| Compound | Symmetry | Case | Method | Calculated energy band gap [eV] | measured |
|---|---|---|---|---|---|
| BaCdBiBr | #166 | at the lattice parameters of BaSrBiBr | HSE06 | 0.3 | - |
| WRu5 | #189 | - | OFR2 | 0.0 | - |
| ordered Mg0.5Hg0.5Te0.75Se0.25 | #8 | - | r2SCANh | 1.4 | - |
| Hf2PdAl3 | #166 | at the lattice parameters of Hf2NiAl3 | HSE06 | 0.0 | - |
| TiTaWPt | #216 | - | r²SCAN | 0.0 | - |
| RbMgAgTe2 | I-4m2 | - | evGW@r2SCAN | 3.0 | - |
| Y2SSe2 | #71 | (100) plane strained biaxially by +3% | HSE06 | 2.0 | - |
| SrNiSeO6 | #149 | at the lattice parameters of SrNiTeO6 | HLE16 | 0.9 | - |
| BaCuAgGeS3Se | #1 | - | HSE06 | 2.0 | - |
| ordered Mg0.5Zn0.5SiAs2 | #82 | - | HSE06 | 1.8 | - |
| TiCuGaAl | #47 | at the lattice parameters of HfCuGaAl | PBEsol+DMFT | 0.0 | - |
| Sn4TiS4Se6 | #156 | (0001) plane strained biaxially by +2.25% | rVV10 | 0.1 | - |
| Al4NP2Bi | Pmm2 | on the lattice of Ga4NP2Bi | HSE06 | 0.0 | - |
| Na3In2GaO6 | #12 | - | HSE06 | 3.8 | - |
| Pb4SnSe2Te3 | #160 | (0001) plane strained biaxially by -3% | HSEsol+SOC | 0.0 | - |
| ZnO | - | +0.5% [1-100] uniaxial strain | HISS | 3.5 | unstrained ZnO (hexagonal, P63mc): band gap = 3.35 eV |